First-principles data

| Formula | Symmetry | Case | Theory | Remark | Result |
|---|---|---|---|---|---|
| monoclinic Bi<sub>2</sub>CoHf<sub>4</sub> | C2/c, #15 | - | DFT-HSE06 | - | DOS within ~0.4 eV of E<sub>F</sub> 0.511 states/eV per atom |
| Y4ScSe7 | Cm | neutral Se vacancy (site 4 of 7), 36-atom cell | DFT-r2SCAN | - | DOS within ~0.4 eV of E<sub>F</sub> 0.257 states/eV per atom |
| orthorhombic NiPS | Pca2<sub>1</sub>, #29 | - | r²SCAN+rVV10 | - | DOS within ~0.4 eV of E<sub>F</sub> 0.566 states/eV per atom |
| alpha-Pd<sub>3</sub>Nb | - | Re<sub>Nb</sub>, site fraction 1/9 | SOGGA11 | - | DOS within ~0.4 eV of E<sub>F</sub> 0.564 states/eV per atom |
| tetragonal PtIr<sub>2</sub> | I4/mmm, #139 | Ga<sub>Pt</sub>, site fraction 1/9 | DFT-r2SCAN | - | DOS within ~0.4 eV of E<sub>F</sub> 1.036 states/eV per atom |
| monoclinic Tc<sub>2</sub>P<sub>3</sub> | C2/m, #12 | C<sub>i</sub><sup>0</sup>, periodic cell with 30 atoms | HSEsol | - | DOS within ~0.4 eV of E<sub>F</sub> 0.169 states/eV per atom |
| tetragonal MoNbF<sub>6</sub> | P4/mmm, #123 | - | DFT-r2SCAN | doubtful | DOS within ~0.4 eV of E<sub>F</sub> 0.383 states/eV per atom; spin polarization near the Fermi level -0.04 % |
| tetragonal Al<sub>5</sub>Ir<sub>4</sub>Ta | P4/mmm, #123 | - | DFT-PBEsol | - | DOS within ~0.4 eV of E<sub>F</sub> 0.271 states/eV per atom |
| hexagonal PdSrAs | P6<sub>3</sub>/mmc, #194 | Ag<sub>Pd</sub>, site fraction 1/8 | WC | doubtful | DOS within ~0.4 eV of E<sub>F</sub> 0.611 states/eV per atom |
| rhombohedral In<sub>2</sub>Ni<sub>3</sub>Se<sub>2</sub> | R-3m, #166 | N<sub>Se</sub>, site fraction 1/8 | SG4 | - | DOS within ~0.4 eV of E<sub>F</sub> 0.482 states/eV per atom |
| triclinic BiY<sub>6</sub>As<sub>2</sub>S<sub>3</sub> | P-1, #2 | V<sub>S</sub><sup>0</sup> (site 2 of 2), periodic cell with 36 atoms | DFT-PBEsol | - | DOS within ~0.4 eV of E<sub>F</sub> 0.352 states/eV per atom |
| ScTaCr4 | F-43m | - | DFT-HSE06 | - | DOS within ~0.4 eV of E<sub>F</sub> 0.391 states/eV per atom; Hill shear modulus 76.29 GPa; isotropic Young's modulus in the Voigt–Reuss–Hill (VRH) scheme 205.4 GPa; elastic constant C<sub>11</sub> 296.8 GPa; elastic constant C<sub>12</sub> 185.6 GPa; elastic constant C<sub>44</sub> 94.32 GPa |
| HfTi2V2N5 | I4/mmm | W substituting for Hf, 1 in 5 | DFT-HSE06 | doubtful: the cells may differ in a second way, such as a distortion that only some of them made, so their differences needn't come from the stated change | DOS within ~0.4 eV of E<sub>F</sub> 0.245 states/eV per atom |
| rhombohedral CrV<sub>3</sub>Zr<sub>2</sub> | R-3m, #166 | - | DFT-PBEsol | - | DOS within ~0.4 eV of E<sub>F</sub> 1.432 states/eV per atom |
| D022 InPd<sub>3</sub> | - | - | r²SCAN+SOC | - | DOS within ~0.4 eV of E<sub>F</sub> 0.486 states/eV per atom |
| monoclinic IrSrGe<sub>2</sub> | C2/c, #15 | Na<sub>Sr</sub>, site fraction 1/8 | DFT-PBEsol | - | DOS within ~0.4 eV of E<sub>F</sub> 0.470 states/eV per atom |
| NbRh7 | Fm-3m | neutral Nb vacancy, 32-atom cell | DFT-r2SCAN | - | DOS within ~0.4 eV of E<sub>F</sub> 1.012 states/eV per atom |
| Hf2Ta2Se7Te | Pm | - | HISS | - | DOS within ~0.4 eV of E<sub>F</sub> 0.281 states/eV per atom |
| orthorhombic Pt<sub>6</sub>Pd<sub>2</sub>W | Immm, #71 | - | mBEEF | - | DOS within ~0.4 eV of E<sub>F</sub> 0.858 states/eV per atom |
| rhombohedral ordered In<sub>0.75</sub>Al<sub>0.25</sub>As | R-3m, #166 | Sn<sub>In</sub> (site 2 of 2), site fraction 1/12 | DFT-r2SCAN | - | DOS within ~0.4 eV of E<sub>F</sub> 0.423 states/eV per atom |
| TaRh4Al5 | P4/mmm | Ge substituting for Al (site 1 of 3), 1 in 20 | MS-B86bl | - | DOS within ~0.4 eV of E<sub>F</sub> 0.358 states/eV per atom |
| tetragonal Pd<sub>8</sub>Co | I4/mmm, #139 | V<sub>Pd</sub><sup>0</sup> (next to 1 Co and 11 Pd), periodic cell with 27 atoms | DFT-r2SCAN | - | DOS within ~0.4 eV of E<sub>F</sub> 1.067 states/eV per atom; spin polarization near the Fermi level -29.56 %; highest spin magnetic moment among all atomic sites 2.390 μB |
| hexagonal Sn<sub>3</sub>Zr<sub>5</sub>Si | P6<sub>3</sub>/mcm, #193 | Sb<sub>Sn</sub>, site fraction 1/12 | DFT-PBEsol | - | DOS within ~0.4 eV of E<sub>F</sub> 0.558 states/eV per atom |
| orthorhombic InMg<sub>2</sub>Ba<sub>6</sub> | Fmmm, #69 | V<sub>Ba</sub><sup>0</sup> (next to 9 Ba, 2 In and 2 Mg), periodic cell with 27 atoms | DFT-HSE06 | - | DOS within ~0.4 eV of E<sub>F</sub> 0.934 states/eV per atom |
| rhombohedral Al<sub>4</sub>N<sub>2</sub>PAs | R3m, #160 | Ge<sub>Al</sub> (site 4 of 4), site fraction 1/16 | MS1 | - | DOS within ~0.4 eV of E<sub>F</sub> 0.129 states/eV per atom |
| Cr3B2 | P4/mbm | - | MVS | - | DOS within ~0.4 eV of E<sub>F</sub> 0.817 states/eV per atom |
| orthorhombic Cu<sub>4</sub>Y<sub>3</sub>SiGe<sub>3</sub> | Imm2, #44 | - | DFT-PBEsol | - | DOS within ~0.4 eV of E<sub>F</sub> 0.244 states/eV per atom; formation energy referenced to the Immm phases of Y<sub>3</sub>Cu<sub>4</sub>Si<sub>4</sub> and Y<sub>3</sub>Cu<sub>4</sub>Ge<sub>4</sub> 3.027 meV/atom |
| β-nickel monoaluminide | - | - | AM05 | - | DOS within ~0.4 eV of E<sub>F</sub> 0.444 states/eV per atom |
| hexagonal titanium diselenide | P6<sub>3</sub>/mmc, #194 | - | HSE06+D3(BJ) | - | DOS within ~0.4 eV of E<sub>F</sub> 0.253 states/eV per atom |
| Hf2TiNbSi8 | Pm | Zr substituting for Hf (site 1 of 2), 1 in 4 | DFT-r2SCAN | - | DOS within ~0.4 eV of E<sub>F</sub> 0.337 states/eV per atom |
| monoclinic Sr<sub>10</sub>Si<sub>10</sub>O | C2/m, #12 | - | HISS+SOC | - | DOS within ~0.4 eV of E<sub>F</sub> 0.218 states/eV per atom |
| trigonal Fe<sub>2</sub>YBa<sub>3</sub>O<sub>9</sub> | P-3m1, #164 | Ba<sub>i</sub><sup>0</sup>, periodic cell with 30 atoms | vdW-DF-cx | - | DOS within ~0.4 eV of E<sub>F</sub> 0.220 states/eV per atom; spin polarization near the Fermi level -6.11 %; total spin moment per cell 14.97 μB; highest spin magnetic moment among all atomic sites 3.403 μB |